TaAu2Al [P63/mmc]
functional: HSEsol
calculated band gap: 0.0 eV

P₂SnZn [P-4m2], biaxial ε∥ = -2%, (001) plane
functional: r2SCAN
calculated band gap: 0.9 eV
lab value: unstrained P2SnZn (I-42d): band gap = 1.62 eV

TaVCu6Zn4 [I4/mmm], at 15 GPa
functional: SOGGA
calculated band gap: 0.0 eV

CaCrF₆ [R-3m]
functional: PBEsol
calculated band gap: 0.0 eV

ordered Zr₃Ga₀.₅Al₀.₅ [P-6m2]
functional: HSE06
calculated band gap: 0.0 eV

O₆Ra₂SbY [Immm], constrained to the Ra₂YBiO₆ lattice
functional: HSE06
calculated band gap: 4.7 eV

AuPt₂Ti₃ [P4/mmm], constrained to the Sc₃Pt₂Au lattice
functional: HSE06
calculated band gap: 0.0 eV

ordered Mg₀.₄Zn₀.₆Te [R3m]
functional: revM06
calculated band gap: 3.9 eV